DFT results

ordered Ga0.4In0.4Al0.2N in R-3m by LDA → directional harmonic mean hole mass ⟨1/m_h*⟩⁻¹ 0.660 m_e
ordered Rb0.5K0.5NbO3 in R3m by r2SCAN (remark: doubtful) → directional harmonic mean hole mass ⟨1/m_h*⟩⁻¹ 1.711 m_e
LiInZrSe3 in P2_1/m by r2SCAN → directional harmonic mean hole mass ⟨1/m_h*⟩⁻¹ 0.486 m_e
MgCd2ZnO4 in Pm by r2SCAN → directional harmonic mean hole mass ⟨1/m_h*⟩⁻¹ 0.619 m_e